Q: What does r²SCAN+rVV10 give for the reaction O-Co(C5H5)* + H2O → O-Co(OH)* + CpH (co-reactant's ligand exchange; following O-H* + CoCp2 → O-Co(C5H5)* + CpH; the grafted Co is bonded to two O of the surface) on hydroxylated HfO$_{2}$ (monoclinic) (-111), 2.3 terminal + 2.3 bridging OH/nm^2 (in-plane supercell area 1.31 nm²)?
A: The Bader charge on the reacting Co atom in the transition state is 1.04 e, the Bader charge on the reacting O atom in the transition state is -1.24 e and the Bader charge on the reacting H atom in the transition state is 0.30 e.